compound & symmetry & system & method & remark & calculated band gap [eV] & expt. \\
\hline
(010) orthorhombic ordered InP$_{0.2}$As$_{0.8}$ surface & Imm2 & 10.7 Å film & GW (G0W0@r²SCAN) & - & 1.66 & - \\
(010) monoclinic K$_{2}$S$_{2}$O$_{5}$ surface & P2$_{1}$/m & 12.3 Å film & DFT-PBEsol & - & 3.08 & - \\
ScAsSe & Pnma & (001) surface, 13.6 Å film & DFT-HSE06 & - & 0.63 & - \\
orthorhombic Mg$_{3}$Gd$_{2}$Ni$_{2}$ & Cmmm & - & DFT-r2SCAN & - & 0.00 & - \\
monoclinic ordered Sc$_{2}$Sn$_{0.25}$Si$_{0.25}$Ge$_{0.5}$S & C2/m & - & TM & - & 0.00 & - \\
rhombohedral Ba$_{3}$Be$_{3}$As$_{2}$PH$_{3}$ & R3 & - & DFT-PBEsol & - & 1.33 & - \\
(110) cubic Hf$_{2}$MoPd surface & Fm$\bar{3}$m & 4.6 Å film & DFT-HSE06 & - & 0.00 & - \\
(101) tetragonal TaPt surface & P4/mmm & 18.4 Å film & DFT-r2SCAN & - & 0.00 & bulk TaPt (phase not stated): band gap = 0 eV (a metal, no gap) \\
(100) tetragonal VPd surface & P4/nmm & 9.2 Å film & DFT-r2SCAN & doubtful & 0.00 & - \\
(10$\bar{1}$0) hexagonal HfPdSi surface & P$\bar{6}$2m & 13.2 Å film & DFT-PBEsol & - & 0.00 & - \\
trigonal Rb$_{5}$KAsBi & P3m1 & - & SCAN+rVV10 & doubtful: the gap is so narrow that the bands may be crossed or inverted & 0.08 & - \\
cubic ordered ZnTe$_{0.75}$S$_{0.25}$ & P$\bar{4}$3m & - & optB88-vdW & - & 0.86 & - \\
Mg$_{4}$Pt$_{2}$Ga$_{3}$ & - & film, in (100) orientation,, about 14 Å thick (on the ordered crystal's own axes), with In for the outermost Mg & DFT-PBEsol & - & 0.00 & - \\
LaSc3I4Br4 & Cm & - & HSE06+D3(BJ) & - & 0.00 & - \\
trigonal Ba$_{3}$SrNb$_{2}$O$_{9}$ & P$\bar{3}$m1 & - & HSE06@PBE & - & 4.95 & - \\
LaNi3Zn2 & Cmcm & (110) surface, 12.2 Å film & vdW-DF3-opt2 & - & 0.00 & - \\
(110) tetragonal Mg$_{2}$AuSn surface & P4/mmm & 9.2 Å film & DFT-HSE06 & - & 0.00 & - \\
MgHgTe2 & P3m1 & (11-20) surface, 4.6 Å film & SCAN & - & 2.35 & - \\
Ir2CoAl4 & R-3m & (0001) surface, 13.3 Å film & HISS+SOC & - & 0.00 & - \\
NaReF6 & Fm-3m & - & DFT (LDA) & - & 0.00 & - \\
U2S3OCl4 & R3m & - & HISS+SOC & - & 3.16 & - \\
monoclinic SnInS$_{2}$Br & P2$_{1}$/m & isolated sheet, 1 layer & rev-vdW-DF2 & - & 1.70 & - \\
(11$\bar{2}$0) rhombohedral CsAcS$_{2}$ surface & R$\bar{3}$m & 4.4 Å film & DFT-HSE06 & - & 3.41 & - \\
(110) tetragonal ordered PbS$_{0.2}$Se$_{0.4}$Te$_{0.4}$ surface & I4mm & 8.8 Å film & HISS & - & 1.50 & - \\